ZnCdSe2 (11-20) surface in P3m1, #156, 6.2 Å film by r2SCAN meta-GGA -> ionization potential 6.10 eV
Sn5CdO6 in Pm, #6, 2D form, 1 layer by PBE+D3(BJ) (remark: doubtful) -> ionization potential 5.19 eV
Ge2Sb4SeTe7 in Cm, #8, 2D form, 1 layer by HSE06@PBE (remark: doubtful) -> ionization potential 5.25 eV
Ti2ZrHfO8 (010) surface in Imm2, #44, 10.1 Å film by r2SCAN meta-GGA -> ionization potential 7.43 eV